{"formula": "IrCr2BiO8", "sg": "Cmmm", "xc": "MACE-MPA-0 (machine-learned potential)", "remark": "without LO-TO splitting", "top optical phonon [cm-1]": 704}
{"formula": "RuTiCa₄O₈", "sg": "Cmmm", "xc": "HSE06", "largest spin moment on one atom [μB]": 1.501}
{"formula": "AuYO₂", "sg": "P6₃/mmc", "xc": "SCAN", "mean electron mass [m_e]": 0.41}
{"formula": "Nb₄BaO₆", "sg": "P4/mmm", "xc": "LDA", "density of states within about 0.4 eV of the Fermi level [states/eV per atom]": 0.266}
{"formula": "Ir₂MgO₆", "sg": "P4₂/mnm", "xc": "r²SCAN", "energy of formation [eV/atom]": -1.4}
{"formula": "ordered Ge₀.₃₇₅Sn₀.₆₂₅", "sg": "Fmm2", "xc": "r²SCAN", "energy of formation [eV/atom]": 0.1}
{"formula": "VBiSe₄", "sg": "C2/m", "xc": "LDA", "density of states within about 0.2 eV of the Fermi level [states/eV per atom]": 0.624, "spin polarisation near the Fermi level [%]": 45.20, "largest spin moment on one atom [μB]": 0.643}
{"formula": "In3P2Sb", "sg": "I4/mmm", "case": "at 3 GPa", "xc": "r2SCAN-L", "density of states within about 0.2 eV of the Fermi level [states/eV per atom]": 0.503}
{"formula": "Sn₂CuAu₇Ag", "sg": "Cm", "case": "uniaxial strain ε = -1.5% along [100]", "xc": "HSE06", "density of states within about 0.4 eV of the Fermi level [states/eV per atom]": 0.268, "energy relative to the unstrained cell [meV/atom]": 0.312, "uniaxial stress, positive in tension [GPa]": -0.423}
{"formula": "Ag₂PtMn", "sg": "P4/mmm", "case": "P = 2.5 GPa", "xc": "r²SCAN", "net moment [μB/atom]": 1.2}
{"formula": "BaAuGa2", "sg": "Cmcm", "xc": "HSE12s", "calculated band gap [eV]": 0.0}
{"formula": "Sr2PtLi", "sg": "R3m", "xc": "PET-MAD-S 1.6 (machine-learned potential)", "bulk modulus [GPa]": 24}
{"formula": "C₈H₆I₄", "sg": "P1̄", "case": "P = 1.5 GPa", "xc": "SCAN", "hole mass (harmonic mean over directions) [m_e]": 0.959}
{"formula": "Sn₄NbS₈Se₂", "sg": "P3m1", "case": "+1.5% shear deformation between [112̄0] and [0001]", "xc": "HSE06", "calculated band gap [eV]": 0.0}
{"formula": "Pd₅Co", "sg": "R32", "case": "P = 12 GPa", "xc": "PBEsol", "change in volume [%]": -5.014}
{"formula": "Sc4Pt2PdNi", "sg": "R-3m", "case": "at 12 GPa", "xc": "r²SCAN", "change in volume [%]": -7.236}